Nb3Au5 (Im-3m)
functional: PET-OMAD-S (machine-learned potential)
remark: doubtful: the cell and its end members may not have kept one structure
ΔE_mix vs. Im-3m Nb and Im-3m Au: 75.39 meV/atom

B3NP2 (Imm2)
functional: DFT (PBEsol)
remark: doubtful
static relative permittivity: 10

rock-salt barium monotelluride, -2% biaxial strain in the (001) plane
functional: DFT (PBEsol)
bulk modulus B: 38 GPa
lab value: unstrained BaTe (Fm-3m): bulk modulus 34.1 GPa (298 K, isothermal)

MoTa2C3 (P-3m1)
functional: PET-OMat-S (machine-learned potential)
elastic stiffness c44: 214.2 GPa
Poisson's ratio (Hill): 0.272
isotropic aggregate V_P: 6.583 km/s
transverse sound velocity v_t of the polycrystalline aggregate: 3.684 km/s
Debye characteristic temperature from elastic data: 549.5 K

W3Re2 (R-3m)
functional: DFT (r2SCAN)
in-plane ρ_0 × λ (⊥ c): 5.808 10⁻¹⁶ Ω m²
bulk resistivity × MFP, c direction: 7.668 10⁻¹⁶ Ω m²
Poisson's ratio (Hill): 0.286
isotropic aggregate V_P: 5.371 km/s
transverse sound velocity v_t of the polycrystalline aggregate: 2.939 km/s
Debye characteristic temperature from elastic data: 391.6 K

CsCl-type NiGa
functional: WC
D(E) averaged from about 0.2 eV below to about 0.2 eV above E_F: 0.427 states/eV per atom
average v_F: 7.314 10⁵ m/s
directionally averaged bare plasma frequency: 7.299 eV
product of resistivity and electron mean free path, averaged over directions: 6.995 10⁻¹⁶ Ω m²

NaNbS2 (P63/mmc), -0.5% uniaxial strain along [0001]
functional: DFT (PBEsol)
remark: without LO-TO splitting
ω_max(Γ): 420 1/cm

Cr3W (Fm-3m)
functional: PET-OMAD-S (machine-learned potential)
Voigt–Reuss–Hill shear modulus: 98.46 GPa
Young's modulus E in the Hill approximation: 262.6 GPa
highest Γ-point phonon frequency of the simulation cell: 292.0 1/cm
ΔE_mix vs. Im-3m Cr and Im-3m W: 58.69 meV/atom
Poisson's ratio (Hill): 0.333
isotropic aggregate V_P: 5.878 km/s

L21 NbRu2Al, at 6 GPa
functional: DFT-LDA
D(E) averaged from about 0.2 eV below to about 0.2 eV above E_F: 0.094 states/eV per atom

cristobalite-type BPO4 (I-4), +1% biaxial strain in the (100) plane
functional: DFT (r2SCAN)
calculated lowest direct band-gap energy E_dir: 8.305 eV

Au3Cu (Pm-3m)
functional: DFT (PBE)
formation energy: 0.0 eV atom⁻¹
lab value: Au3Cu (phase not stated): formation enthalpy -16.1 kJ/mol (298 K)

W2RhAl5 (P4/mmm)
functional: PET-MAD-S 1.6 (machine-learned potential)
lowest q = 0 optical phonon frequency ν_opt (minus sign if imaginary): 58.96 1/cm